{"compound": "Ba6Te3SeI2", "space_group": "C2/m", "method": "r2SCAN+rVV10", "nearest neighbours (Ba–Se) [Å]": 3.34, "nearest neighbours (Ba–Te) [Å]": 3.38, "nearest neighbours (Ba–I) [Å]": 3.53}
{"compound": "MnRhPdIn", "space_group": "I-4m2", "method": "r2SCAN", "nearest neighbours (Mn–Pd) [Å]": 2.74, "nearest neighbours (Mn–Rh) [Å]": 2.74, "nearest neighbours (Rh–In) [Å]": 2.74}
{"compound": "yttrium fluoroselenide (YSeF)", "space_group": "P-6m2", "method": "r2SCAN", "nearest neighbours (Y–F) [Å]": 2.29, "nearest neighbours (Y–Se) [Å]": 3.05}
{"compound": "Bi3IrS6", "space_group": "P21/m", "method": "r2SCAN+rVV10", "nearest neighbours (Ir–S) [Å]": 2.34, "nearest neighbours (Bi–S) [Å]": 2.58}